DFT results

| crystal | symmetry | case | method | result | experiment |
|---|---|---|---|---|---|
| Al3Fe | Pm-3m | -2.4% biaxial strain in the (110) plane | MEAM (force field) | energy relative to the unstrained cell 8.042 meV/atom; mean in-plane stress, positive in tension -3.671 GPa | - |
| PdNiSi2 | P21/m | - | WC | density of states within about 0.2 eV of the Fermi level 0.323 states/eV per atom | - |
| YAlO3 | R-3c | same cell size and shape as LaAlO3 | GGA-PBEsol | elastic constant C11 -494.9 GPa; elastic constant C12 924.1 GPa; elastic constant C13 51.03 GPa; elastic constant C33 291.0 GPa; elastic constant C44 73.48 GPa | - |
| beta-HgS | F-43m | - | LDA | longitudinal speed of sound in a polycrystal 3.366 km/s; transverse speed of sound in a polycrystal 1.430 km/s; elastic Debye temperature 165.0 K | HgS (cinnabar, P3121): longitudinal speed of sound = 2.4 km/s, transverse speed of sound = 1.27 km/s; HgS (phase not stated): Debye temperature = 152 K (calorimetric, extrapolated to 0 K) |
| alpha-CsPbI3 | Pm-3m | - | GW (G₀W₀@PBE) | theoretical smallest direct gap 2.064 eV | - |
| MnCoSb4 | P2/m | -2% uniaxial deformation along [100] | MACE-MPA-0 (machine-learned potential) | energy relative to the unstrained cell 1.613 meV/atom; uniaxial stress, positive in tension -1.105 GPa | - |
| Mg2Cd4S3Te3 | P3m1 | - | LDA | theoretical smallest direct gap 0.302 eV | - |
| GeSb2Se2Te2 | - | atomically thin sheet | TPSS | theoretical band gap 0.5 eV | - |
| WO3 | P4/nmm | - | GGA-PBE | density 6.712 g/cm³; mean distance to the nearest neighbour 1.841 Å; lattice constant a 5.366 Å; lattice constant c 3.984 Å; shortest distance from W to another atom 1.769 Å | a = 5.25, c = 3.915 Å (α (tetragonal), phase stable 720 to 900 C); WO3 (P21/c): density = 7.16 g/cm³ |
| NaNbO3 | R3m | - | HSE | theoretical band gap 3.7 eV | NaNbO3 (perovskite, Pbcm): band gap = 3.3 eV |
| TiNb2N3 | P-3m1 | - | r²SCAN | density of states within about 0.2 eV of the Fermi level 0.442 states/eV per atom | - |
| VS2 | - | sheet, on the lattice of VSe2 | vdW-DF | net moment 0.3 μB per atom | - |